First-principles data

Task: estimate the r2SCAN shifted to the HSE06 gap result for terbium copper tungsten oxide (TbCuW2O8) in #2.
Answer: n(0) 2.23, electronic dielectric constant 4.98, n at 589 nm 2.35, long-wavelength Δn 0.175, birefringence at 589 nm 0.251 and Abbe's number 10

Q: What does r2SCAN+rVV10 shifted to the HSE06 gap give for cesium indium sulfide (Cs3InS3) in #12?
A: The n(0) is 1.95, the electronic dielectric constant is 3.79, the n at 589 nm is 2.02, the long-wavelength Δn is 0.074, the birefringence at 589 nm is 0.090 and the Abbe's number is 18.

Task: estimate the r2SCAN+U shifted to the HSE06 gap result for cesium potassium cobalt fluoride (Cs2KCoF6) in #71.
Answer: n(0) 1.53, electronic dielectric constant 2.35, n at 589 nm 1.55, Abbe's number 49, direct absorption edge (α = 1 μm⁻¹) 5.08 eV and computed energy difference ΔE (absorption onset minus band gap) 0.96 eV

Task: estimate the r2SCAN+rVV10 shifted to the HSE06 gap result for thallium mercury protactinium chloride (TlHg2PaCl6) in #225.
Answer: n(0) 1.90, electronic dielectric constant 3.62, n at 589 nm 2.00, direct absorption edge (α = 1 μm⁻¹) 2.35 eV, computed energy difference ΔE (absorption onset minus band gap) 0.00 eV and direct absorption edge (α = 10 μm⁻¹) 4.25 eV

Task: estimate the r2SCAN shifted to the HSE06 gap result for gallium molybdenum oxide (Ga2MoO6) in #136.
Answer: n(0) 2.40, electronic dielectric constant 5.76, n at 589 nm 2.55, long-wavelength Δn 0.148, birefringence at 589 nm 0.150 and direct absorption edge (α = 1 μm⁻¹) 2.87 eV

Q: What does r2SCAN shifted to the HSE06 gap + SOC give for Na2ICl in #166?
A: The n(0) is 1.75, the electronic dielectric constant is 3.05, the n at 589 nm is 1.78, the long-wavelength Δn is 0.001, the birefringence at 589 nm is 0.001 and the Abbe's number is 31.

Task: estimate the r2SCAN+U shifted to the HSE06 gap result for sodium aluminum chromium fluoride (NaAlCrF6) in #74.
Answer: n(0) 1.40, electronic dielectric constant 1.95, n at 589 nm 1.40, long-wavelength Δn 0.029, birefringence at 589 nm 0.033 and Abbe's number 76

Q: What does r2SCAN+rVV10 shifted to the HSE06 gap give for Ba2HOBr in #156?
A: The n(0) is 1.84, the electronic dielectric constant is 3.39, the n at 589 nm is 1.88, the long-wavelength Δn is 0.016, the birefringence at 589 nm is 0.015 and the Abbe's number is 29.

Q: What does r2SCAN shifted to the HSE06 gap give for CaAlIO6 in #163?
A: The n(0) is 1.78, the electronic dielectric constant is 3.15, the n at 589 nm is 1.80, the long-wavelength Δn is 0.049, the birefringence at 589 nm is 0.053 and the Abbe's number is 50.

Task: estimate the r2SCAN+rVV10 shifted to the HSE06 gap result for strontium cerium zirconium phosphide (Sr3Ce2ZrP6) in #12.
Answer: n(0) 3.67, electronic dielectric constant 13.5, n at 589 nm 3.20, long-wavelength Δn 0.459, birefringence at 589 nm 0.324 and direct absorption edge (α = 1 μm⁻¹) 1.28 eV

Task: estimate the r2SCAN+rVV10 shifted to the HSE06 gap result for strontium lead chloride (SrPbCl4) in #141.
Answer: n(0) 1.91, electronic dielectric constant 3.65, n at 589 nm 1.96, long-wavelength Δn 0.003, birefringence at 589 nm 0.004 and Abbe's number 27

Q: What does r2SCAN shifted to the HSE06 gap give for Ag4(SeO4)I2 in #33?
A: The n(0) is 2.19, the electronic dielectric constant is 4.78, the n at 589 nm is 2.30, the long-wavelength Δn is 0.043, the birefringence at 589 nm is 0.053 and the direct absorption edge (α = 1 μm⁻¹) is 2.84 eV.

Q: What does r2SCAN+U shifted to the HSE06 gap give for titanium oxide (Ti4O7) in #1?
A: The n(0) is 2.68, the electronic dielectric constant is 7.20, the n at 589 nm is 1.91, the long-wavelength Δn is 0.426, the birefringence at 589 nm is 0.843 and the direct absorption edge (α = 1 μm⁻¹) is 1.29 eV.

Task: estimate the r2SCAN shifted to the HSE06 gap result for rubidium lead cerium oxide (Rb2PbCeO4) in #10.
Answer: n(0) 2.06, electronic dielectric constant 4.24, n at 589 nm 2.14, long-wavelength Δn 0.206, birefringence at 589 nm 0.242 and Abbe's number 18

Task: estimate the r2SCAN+rVV10 shifted to the HSE06 gap result for Ca6As2PCl3 in #12.
Answer: n(0) 2.35, electronic dielectric constant 5.50, n at 589 nm 2.67, long-wavelength Δn 0.054, birefringence at 589 nm 0.206 and direct absorption edge (α = 1 μm⁻¹) 2.28 eV

Q: What does r2SCAN shifted to the HSE06 gap give for monoclinic AlNbO4 in C2/m?
A: The n(0) is 1.97, the electronic dielectric constant is 3.87, the n at 589 nm is 2.01, the long-wavelength Δn is 0.098, the birefringence at 589 nm is 0.104 and the Abbe's number is 34.

Task: estimate the r2SCAN+rVV10 shifted to the HSE06 gap result for Rb2Sc2NpS6 in C2/m.
Answer: n(0) 2.16, electronic dielectric constant 4.66, n at 589 nm 2.26, long-wavelength Δn 0.179, birefringence at 589 nm 0.224 and Abbe's number 15

Task: estimate the r2SCAN shifted to the HSE06 gap result for La(CN2)Br in P21/m.
Answer: n(0) 2.14, electronic dielectric constant 4.58, n at 589 nm 2.20, long-wavelength Δn 0.432, birefringence at 589 nm 0.483 and Abbe's number 25

Q: What does r2SCAN shifted to the HSE06 gap give for Li2Ag(CO3)2 in #2?
A: The n(0) is 1.88, the electronic dielectric constant is 3.54, the n at 589 nm is 2.11, the long-wavelength Δn is 0.543, the birefringence at 589 nm is 0.875 and the direct absorption edge (α = 1 μm⁻¹) is 2.21 eV.

Task: estimate the r2SCAN shifted to the HSE06 gap result for Fr2PbF6 in P-3m1.
Answer: n(0) 1.58, electronic dielectric constant 2.50, n at 589 nm 1.60, long-wavelength Δn 0.017, birefringence at 589 nm 0.017 and Abbe's number 52

Q: What does r2SCAN+U shifted to the HSE06 gap give for manganese chromium oxide (MnCrO4) in #12?
A: The n(0) is 2.37, the electronic dielectric constant is 5.60, the n at 589 nm is 2.68, the long-wavelength Δn is 0.067, the birefringence at 589 nm is 0.287 and the direct absorption edge (α = 1 μm⁻¹) is 2.40 eV.

Q: What does r2SCAN shifted to the HSE06 gap give for NbSb3O8 in #7?
A: The n(0) is 2.23, the electronic dielectric constant is 4.99, the n at 589 nm is 2.32, the long-wavelength Δn is 0.108, the birefringence at 589 nm is 0.125 and the Abbe's number is 18.

Q: What does r2SCAN shifted to the HSE06 gap give for sodium palladium oxide (Na4Pd3O8) in #166?
A: The n(0) is 2.30, the electronic dielectric constant is 5.30, the n at 589 nm is 2.46, the long-wavelength Δn is 0.269, the birefringence at 589 nm is 0.320 and the direct absorption edge (α = 1 μm⁻¹) is 2.69 eV.

Task: estimate the r2SCAN+rVV10 shifted to the HSE06 gap result for C14H18BrF2NO3 in P21.
Answer: n(0) 1.63, electronic dielectric constant 2.65, n at 589 nm 1.65, long-wavelength Δn 0.158, birefringence at 589 nm 0.175 and Abbe's number 36

Q: What does r2SCAN shifted to the HSE06 gap give for LiCdBO3 in #174?
A: The n(0) is 1.74, the electronic dielectric constant is 3.02, the n at 589 nm is 1.76, the long-wavelength Δn is 0.055, the birefringence at 589 nm is 0.061 and the Abbe's number is 46.

Task: estimate the r2SCAN shifted to the HSE06 gap result for sodium actinium chromium oxide (NaAcCr2O8) in #119.
Answer: n(0) 2.00, electronic dielectric constant 4.01, n at 589 nm 2.08, long-wavelength Δn 0.112, birefringence at 589 nm 0.124 and Abbe's number 17

Q: What does r2SCAN+rVV10 shifted to the HSE06 gap give for rubidium potassium calcium chloride (Rb3KCaCl6) in #167?
A: The n(0) is 1.59, the electronic dielectric constant is 2.53, the n at 589 nm is 1.61, the long-wavelength Δn is 0.006, the birefringence at 589 nm is 0.006 and the Abbe's number is 50.

Task: estimate the r2SCAN+rVV10 shifted to the HSE06 gap result for barium beryllium neptunium sulfide (Ba2BeNpS5) in #36.
Answer: n(0) 2.28, electronic dielectric constant 5.21, n at 589 nm 2.40, long-wavelength Δn 0.119, birefringence at 589 nm 0.150 and direct absorption edge (α = 1 μm⁻¹) 2.66 eV

Q: What does r2SCAN shifted to the HSE06 gap give for thallium barium ruthenium fluoride (Tl2BaRuF8) in #10?
A: The n(0) is 1.71, the electronic dielectric constant is 2.92, the n at 589 nm is 1.74, the long-wavelength Δn is 0.088, the birefringence at 589 nm is 0.107 and the direct absorption edge (α = 1 μm⁻¹) is 3.63 eV.

Q: What does r2SCAN+U shifted to the HSE06 gap give for cesium zinc molybdenum fluoride (CsZnMoF6) in #74?
A: The n(0) is 1.55, the electronic dielectric constant is 2.40, the n at 589 nm is 1.56, the long-wavelength Δn is 0.018, the birefringence at 589 nm is 0.018 and the Abbe's number is 58.

Task: estimate the r2SCAN+U shifted to the HSE06 gap result for SrCo2(AsO4)2 in #148.
Answer: n(0) 1.86, electronic dielectric constant 3.47, n at 589 nm 1.90, long-wavelength Δn 0.015, birefringence at 589 nm 0.018 and Abbe's number 38

Q: What does r2SCAN shifted to the HSE06 gap give for rubidium sodium plutonium oxide (Rb4NaPu3O12) in #229?
A: The n(0) is 2.10, the electronic dielectric constant is 4.42, the n at 589 nm is 2.24, the direct absorption edge (α = 1 μm⁻¹) is 2.62 eV, the computed energy difference ΔE (absorption onset minus band gap) is 0.32 eV and the direct absorption edge (α = 10 μm⁻¹) is 2.96 eV.